Calculated properties

Task: estimate the r2SCAN+rVV10 result for a neutral O vacancy defect (next to 1 Co and 2 Mn) in a sheet of Mn2CoO6 (27-atom supercell) (remark: not the ground state).
Answer: net spin moment of the cell 21 μB and largest spin moment on one atom 2.672 μB

Task: estimate the r2SCAN meta-GGA result for a neutral Ti vacancy defect (site 2 of 2) in Ti4GaAlN2 (P-6m2) (32-atom supercell).
Answer: mean outward shift of the defect site's first shell of neighbours 0.075 Å and largest shift of a host atom 0.083 Å

Q: What does r2SCAN meta-GGA give for a (100)-oriented slab of CaMgPt2Al (thickness ≈ 10 Å) (remark: doubtful)?
A: The density of states within about 0.2 eV of the Fermi level is 0.378 states/eV per atom.

Task: estimate the r2SCAN50 result for a neutral Ca-on-Zr antisite in CaZrF6 (Cmme) (32-atom cell) (remark: doubtful: the cell's symmetry or starting geometry may have kept it from a lower structure).
Answer: calculated widest gap near the Fermi level 8.093 eV, calculated gap between filled and empty levels 2.564 eV and largest spin moment on one atom 0.491 μB

Task: estimate the r2SCAN+SOC result for Ta3Pd2 (I4/mmm) (remark: doubtful: it includes the strain energy of another functional's geometry).
Answer: formation energy -0.3 eV/atom

Q: What does PET-OMat-S (machine-learned potential) give for PdGeS (Pca2_1)?
A: The volume is 18 Å³/atom.

Q: What does r2SCAN meta-GGA give for Zn substituting for In in Sc4InSe6 (P2_1/m) (sublattice concentration 1/4)?
A: The density of states within about 0.4 eV of the Fermi level is 0.336 states/eV per atom.

Task: estimate the DFT (PBEsol) result for LaPt2Ga (P6_3/mmc).
Answer: elastic constant C33 129.0 GPa, elastic constant C44 35.23 GPa, Poisson's ratio (Hill average) 0.345, longitudinal speed of sound in a polycrystal 3.645 km/s, transverse speed of sound in a polycrystal 1.771 km/s and elastic Debye temperature 217.9 K

Task: estimate the PET-OMat-S+D3(BJ) (machine-learned potential) result for the (11-20) surface of Cd4ZnS5 (R3m) (8.1 Å film).
Answer: surface energy 0.5 J/m2

Task: estimate the HISS result for the (110) surface of K2LiGaAs2 (Cmce) (9.6 Å film).
Answer: electron affinity 1.9 eV

Task: estimate the AM05 result for F substituting for O (5-fold site) in Rb3FeO3 (C2/m) (sublattice concentration 1/12) (remark: doubtful: it includes the strain energy of another functional's geometry).
Answer: substitution energy -0.9 eV

Q: What does LDA (VWN) give for the (100) surface of YScSi (I4/mmm) (8.3 Å thick film)?
A: The density of states within about 0.2 eV of the Fermi level is 1.468 states/eV per atom.

Task: estimate the HSE06 hybrid DFT result for Rb2AgCl7 (C2/m).
Answer: calculated widest gap near the Fermi level 1.856 eV and calculated gap between filled and empty levels 1.641 eV

Q: What does r2SCAN meta-GGA give for a neutral Au vacancy (next to 2 Sb and 4 Sn) in Au3SnSb2 (I4/mmm) (30-atom cell)?
A: The mean outward shift of the defect site's first shell of neighbours is 0.120 Å and the largest shift of a host atom is 0.175 Å.

Q: What does HSE06 hybrid DFT give for InAl3BP5 (Cm)?
A: The calculated band gap is 1.1 eV.

Task: estimate the DFT-LDA result for ScCo6Ge4Si2 (P6/mmm).
Answer: density of states within about 0.4 eV of the Fermi level 0.681 states/eV per atom

Task: estimate the MS2 result for HfTi2Ir2PdZnIn2 (Amm2) (remark: doubtful: it includes the strain energy of another functional's geometry).
Answer: formation energy -0.6 eV/atom

Task: estimate the HSE06 hybrid DFT result for Ir8Cu2Al5Ga (Amm2).
Answer: volume 13 Å³/atom

Q: What does r2SCAN meta-GGA give for the (0001) surface of RhPt3Sb8 (R-3) (3.7 Å thick film)?
A: The work function is 4.6 eV.

Task: estimate the HSE06 hybrid DFT result for the (11-20) surface of Ga4AlPSb4 (R3m) (4.2 Å film).
Answer: ionization potential 5.4 eV

Q: What does mBEEF give for Pd6AuAg (P4/mmm)?
A: The density of states within about 0.4 eV of the Fermi level is 1.066 states/eV per atom.

Task: estimate the GLLB-SC result for the (010) surface of MgZn2S2Te (Imm2) (10.2 Å thick film).
Answer: calculated smallest direct gap 2.410 eV

Task: estimate the WC result for La2AlSi (P2_1/m).
Answer: density of states within about 0.2 eV of the Fermi level 0.947 states/eV per atom

Q: What does HSE06 hybrid DFT give for a neutral Mg vacancy defect (next to 4 Ga and 8 Mg) in Mg5In2Ga (C2/m) (32-atom supercell, elemental reference states) (remark: doubtful: it includes the strain energy of another functional's geometry)?
A: The formation energy is 0.4 eV.

Q: What does r2SCAN meta-GGA give for the (100) surface of Pd3S (Cmcm) (11.0 Å thick film)?
A: The work function is 4.2 eV.

Q: What does HSE06 hybrid DFT give for a (101)-oriented slab of Mn2Co4Ga2C (≈8-Å-thick layer with the outermost Co substituted by Fe, indices in the ordered crystal's lattice basis)?
A: The magnetic moment is 1.8 μB/atom.

Q: What does HSE06 hybrid DFT give for the (101) surface of PtTe (P42/mmc) (13.6 Å film)?
A: The electron affinity is 4.7 eV.

Task: estimate the DFT (PBEsol) result for a neutral Ru vacancy defect (site 1 of 4) in Nb2Ru7Al5 (P2/m) (28-atom supercell) (remark: doubtful: the average over energy may be far from the value at the Fermi level itself, and can even change the other way).
Answer: density of states within about 0.4 eV of the Fermi level 0.460 states/eV per atom

Task: estimate the HSE06 hybrid DFT result for the (100) surface of ZrTi3N4 (I4/mmm) (10.8 Å film).
Answer: work function 2.4 eV

Q: What does DFT-LDA give for Hg2Mg2S3Te (P4mm)?
A: The density of states within about 0.4 eV of the Fermi level is 0.152 states/eV per atom.

Task: estimate the MVS result for a neutral F vacancy defect in CuF3 (P6_322) (24-atom supercell).
Answer: largest spin moment on one atom 1.084 μB

Q: What does MS-B86bl give for BaSr3CaZn (I4/mmm) (remark: doubtful: it includes the strain energy of another functional's geometry)?
A: The formation energy is 0.0 eV/atom.